When valence-band holes in CaZnSbF (space group P4/nmm) is calculated with r2SCAN+SOC (remark: The undoped crystal's own electrons and holes change the coefficient by 10 μV/K or more up to 10¹⁹ per cm³ at 600 K and up to 10¹⁹ at 900 K, and the second set's often at heavier doping and lower temperature too. Those values, of which some even have their sign reversed, hang on the gap, and on giving electrons and holes the same relaxation time. r2SCAN usually makes a gap too narrow. HSE06 gives these bands a gap of 0.76 eV), the Seebeck coefficient at 900 K (doping 1e+18 per cm³) is -32 μV/K, the Seebeck coefficient at 900 K (doping 1e+19 per cm³) is 161 μV/K, the Seebeck coefficient at 900 K (doping 1e+20 per cm³) is 299 μV/K and the Seebeck coefficient at 900 K (doping 1e+21 per cm³) is 124 μV/K.
We ran r2SCAN+U on trivanadium pentoxide (space group P2/c) and found that its rms displacement along one axis at 0 K (V) is 0.037 Å and its rms displacement along one axis at 0 K (O) is 0.053 Å.